DFT results

Compound; Symmetry; Case; Functional; Electron affinity [eV]
pyroxmangite (MnSiO3); P-1; (01-1) surface, ending in O (out of MnSiO4) over Mn, O, MnSiO3 (out of MnSiO4), O, MnSi, MnO2, 2 O, MnSi2O2, O, MnO3 and MnSi2, from the bulk band edges; r2SCAN+U; 3.0